crystal; symmetry; system; method; remark; HSE06 valence band offset (hole barrier) from InP [eV]; minimum carrier injection barrier from InP at the lowest-energy surface in HSE06 [eV]
lutetium orthoaluminate perovskite (100) surface; -; against: InP; band alignment (HSE06, as a correction to r2SCAN); about 0.6 eV less on a face of like energy; 2.22; 2.22
PbLa₆O₄(PO₄)₄ (-211) surface; #2; against: InP; band alignment (HSE06, as a correction to r2SCAN); about 1.1 eV less on a face of like energy; 1.64; 1.64
NdInO₃ (neodymium indium oxide); #62; (100) facet, against: InP; band alignment (HSE06, as a correction to r2SCAN); "about 0.5 eV less on a face of like energy; 4f levels left out"; 1.21; 1.21